First-principles data

Compound, Case, Theory, N-O separation at the saddle point for the dissociating bond [Å], "abs(ν_imag) at the TS, rigid slab [cm-1]", net Bader charge on the adsorbate in the activated complex [e], ZPE correction to the forward barrier [eV]
the reaction NO* → N* + O* on Si/Ti-terminated C54-TiSi2(131) (axes a < b < c), -, rev-vdW-DF2, 1.75, 559, -2.01, -0.04
N2O* → N2* + O* on Mo(110) already carrying 2.7 × 10¹⁴ CH2CHCH2/cm², 1.12 nm² cell, rev-vdW-DF2, 1.60, 91, -1.74, -0.01